Computed values

formula	system	theory	remark	charge state with minimum formation energy at the GaN VBM [e]	most stable defect charge when the Fermi energy is at the bottom of the GaN conduction band [e]
Ga on Si's site near the interface of SiO2 on the polar faces of GaN	1.3 Å into the amorphous SiO2 from interface 2, the N face, (000-1), of GaN against SiO2, at a site bonded to 1 N + 3 O	hybrid DFT (HSE06)	one site in one model; shallow levels aren't counted	1	-1
interstitial H near the interface of Al2SiO5 on GaN(0001)	3.3 Å into the amorphous Al2SiO5 from interface 2, the N face, (000-1), of GaN against Al2SiO5, bonded to 1 O at charge +1, bonded to 2 Al at charge -1	TASK	one site in one model; shallow levels aren't counted; includes a wider rearrangement of the stack	1	-1
an N vacancy with added F near the interface of Si3N4 on the polar faces of GaN	3.9 Å into the GaN from interface 1, the Ga face, (0001), of GaN against Si3N4	DFT (r2SCAN)	one site in one model; shallow levels aren't counted	2	0.00
an O vacancy with added H near the interface of Al2O3 on GaN(0001)	4.8 Å into the amorphous Al2O3 from interface 1, the Ga face, (0001), of GaN against Al2O3	hybrid DFT (HSE06)	one site in one model; shallow levels aren't counted; the passivant doesn't stay bonded at the defect; includes a wider rearrangement of the stack	3	1